DFT results

Calculations on Ca_Al-Sc_Al in aluminum nitride (charge 0, spin 1/2, about C1 symmetry, nucleus: Al with 4 N at 1.85 to 1.93 Å, 1.93 Å from the atom with the most spin) with HSE yield a ²⁷Al CQ of 9.75 MHz, a ηQ of 0.23, a ∫(ρ↑ − ρ↓) dV over the atom's Voronoi cell of -0.001 electrons, an atomic s spin population ρs (PAW sphere) of -0.002 electrons, an atomic p spin population ρp (PAW sphere) of -0.005 electrons and a d contribution to the site's PAW-sphere spin magnetisation of 0.003 electrons. With r2SCAN on HSE06 geometries, we obtain for Mg_Al-Si_Al in theta-alumina [C2/m] (charge -1, spin 1/2, on the Al site with 4 O at a mean 1.77 Å and the Al site with 6 O at a mean 1.93 Å, about C1 symmetry, nucleus: Al with 6 O at 1.86 to 2.00 Å, 3.27 Å from the atom with the most spin) (remark: this charge is never the stable one) a ²⁷Al CQ of 2.67 MHz and a ∫(ρ↑ − ρ↓) dV over the atom's Voronoi cell of 0.011 electrons.